Computed values

With r²SCAN+rVV10, we obtain for an isolated Mo adatom on the bare GaAs(110) surface (including any reaction with the surface) (remark: this method missed its lab check; may include a change of the surface itself; an atom lies within the surface; it reacts with the surface, and a lower structure may well be missing) an adatom adsorption energy vs. free atom, sign chosen so that positive means bound of 3.10 eV.
Calculations on a single In adatom on bare rutile TiO2(110) (unreacted with the surface) with HSE06+D3(BJ)//r²SCAN+rVV10 (remark: the same calculation in r2SCAN+rVV10 missed its lab check; the program warned about an electronic state; depends on the slab's thickness) yield an adatom adsorption energy vs. free atom, sign chosen so that positive means bound of 2.39 eV.
Calculations on a single Sn adatom on bare CoSi2(111), ending in a Si-Co-Si trilayer (unreacted with the surface) with RPBE (remark: the same calculation in r2SCAN+rVV10 missed its lab check) yield an adatom adsorption energy vs. free atom, sign chosen so that positive means bound of 3.86 eV.
Calculations on a single Rh adatom on bare hexagonal La2O3(0001) (unreacted with the surface) with r²SCAN+rVV10 (remark: this method missed its lab check) yield an adatom adsorption energy vs. free atom, sign chosen so that positive means bound of 2.41 eV.